crystal  space group  system  method  remark  impurity–vacancy binding energy (positive if attractive) [eV]
IrAl  Pm-3m, cubic  tin diffusing by the vacancy mechanism, on Al's site, paired with a vacancy of Al  RPBE on r²SCAN geometries  not checked against measurements  0.41
molybdenum hemicarbide (Mo2C)  Pbcn, orthorhombic  germanium diffusing by the vacancy mechanism, on Mo's site, paired with a vacancy of Mo, axes a < c < b  optB86b-vdW on r²SCAN geometries  not checked against measurements  1.10
hafnium(IV) carbide (HfC)  Fm-3m, cubic  indium diffusing by the vacancy mechanism, on Hf's site, paired with a vacancy of Hf  r²SCAN  not checked against measurements; a lower resting form isn't counted  1.79
nickel monoaluminide (NiAl)  Pm-3m, cubic  potassium diffusing by the vacancy mechanism, on Ni's site, paired with a vacancy of Ni  PBEsol on r²SCAN geometries  not checked against measurements; may not be converged with the cell's size  0.24
tantalum(III) nitride (TaN)  P-6m2, hexagonal  cadmium diffusing by the vacancy mechanism, on Ta's site, paired with a vacancy of Ta  RPBE on r²SCAN geometries  not checked against measurements  0.76
tungsten hemicarbide (W2C)  P-31m, trigonal  zinc diffusing by the vacancy mechanism, on W's site, paired with a vacancy of W  r²SCAN  not checked against measurements  0.19
Ta2AlC  P63/mmc  Re migration by the vacancy mechanism, on Al's site, paired with a vacancy of Al  RPBE on r²SCAN geometries  not checked against measurements  0.04
vanadium(III) nitride (VN)  P-6m2, hexagonal  silicon diffusing by the vacancy mechanism, on V's site, paired with a vacancy of V  optB86b-vdW on r²SCAN geometries  not checked against measurements; a structure wasn't relaxed in its final electronic state  0.77
dipalladium silicide (Pd2Si)  P-62m, hexagonal  zinc diffusing by the vacancy mechanism, on Pd's site, paired with a vacancy of Pd  r²SCAN  not checked against measurements  0.05
Ti2AlN  P63/mmc  Li migration by the vacancy mechanism, on Al's site, paired with a vacancy of Al  r²SCAN  not checked against measurements  -0.05
zirconium(III) nitride (ZrN)  Fm-3m, cubic  hafnium diffusing by the vacancy mechanism, on Zr's site, paired with a vacancy of Zr  PBEsol on r²SCAN geometries  not checked against measurements  0.05
WC  P-6m2  K migration by the vacancy mechanism, on W's site, paired with a vacancy of W  PBEsol on r²SCAN geometries  not checked against measurements; may not be converged with the cell's size  2.92
NiSi  Pnma  Ir migration by the vacancy mechanism, on Ni's site, paired with a vacancy of Ni, axes b < a < c  PBEsol on r²SCAN geometries  not checked against measurements  0.11
TaB2  P6/mmm  Ti migration by the vacancy mechanism, on Ta's site, paired with a vacancy of Ta  optB86b-vdW on r²SCAN geometries  not checked against measurements  -0.02
niobium trialuminide (NbAl3)  I4/mmm, tetragonal  tungsten diffusing by the vacancy mechanism, starting from W on Al's site and a vacancy of Al, whose lowest pair has W moved to Nb's site  PBEsol on r²SCAN geometries  not checked against measurements; the host rearranges differently round the pair and the lone vacancy  0.67
zirconium(IV) carbide (ZrC)  Fm-3m, cubic  magnesium diffusing by the vacancy mechanism, on Zr's site, paired with a vacancy of Zr  r²SCAN  not checked against measurements  1.91